Calculated properties

compound	system	method	remark	ΔEB(O 1s) with respect to the pristine-film O average [eV]
amorphous In-Ga oxide (In:Ga = 1:2)	O atom (of a hydroxyl; neighbours Ga at 1.91 Å (which has 4 O), Ga at 2.27 Å (6 O), In at 2.59 Å (6 O); H at 0.994 Å; 0.99 Å from the defect) at an O vacancy holding two H (charge +2; as one H on metal and a hydroxyl; the missing O was bonded to 2 In and 1 Ga; nearest metals Ga at 1.9 Å, In at 2.3 Å, In at 2.4 Å, In at 3.4 Å and Ga at 3.5 Å)	HSE06 ΔSCF on r2SCAN geometries	a learned potential made the glass; includes a lasting rearrangement of the glass; without the cell's charged background, about 0.2 eV higher per unit of positive charge	1.09
amorphous In-Zn oxide (In:Zn = 2:1)	O atom (neighbours In at 2.10 Å (which has 5 O), In at 2.15 Å (3 O), In at 2.20 Å (6 O); 3.15 Å from the defect) at an O vacancy (charge 0; the missing O was bonded to 3 In; nearest metals In at 1.6 Å, In at 2.0 Å, In at 2.4 Å, Zn at 3.1 Å and In at 3.5 Å)	HSE06 ΔSCF on r2SCAN geometries	not checked against measurements; a learned potential made the glass	-0.18